First-principles data

When PuLiK₂Cl₆ (P2₁/c) is calculated with r²SCAN+U, the volume is 27.4 Å3/atom.
When bismuth oxide (R3̄c) is calculated with DFT (r2SCAN), the ⟨V_Bader⟩(Bi) is 19.3 Å3 and the ⟨V_Bader⟩(O) is 14.0 Å3.
We ran r²SCAN+rVV10 on UYNa₂Te₄ (P2/m) and found that its volume magnetization μ_0M is 0.14 T.
When Fe₄HfY (F4̄3m) is calculated with DFT (r2SCAN), the log-log slope of magnetic moment versus volume is 0.96 and the K is 126 GPa.
We ran hybrid DFT (HSE06) on Cm₂CF₂ (P3̄m1) and found that its computed band gap is 1.69 eV.
When yttrium heptatantalate (P6̄c2) is calculated with r²SCAN shifted to the HSE06 gap, the lowest photon energy with direct absorption coefficient α_dir ≥ 1 μm⁻¹ is 4.94 eV, the computed excess of the optical onset over the energy gap is 0.11 eV, the lowest photon energy with direct absorption coefficient α_dir ≥ 10 μm⁻¹ is 5.29 eV, the direct optical absorption coefficient α at λ = 589 nm is 0.00 per μm and the ideal solar conversion efficiency of a 0.5 micron thick PV cell without phonon-assisted absorption is 0.0 %.
When GaFe₈Zr₃ (R3m) is calculated with DFT (r2SCAN), the volume magnetization μ_0M is 1.03 T and the degree of spin polarisation at the Fermi energy is -1 %.
We ran DFT (r2SCAN) on TiHf₅ (P6̄2m) and found that its Hf–Ti nearest-neighbor distance is 3.06 Å and its distance between nearest hafnium atoms is 3.08 Å.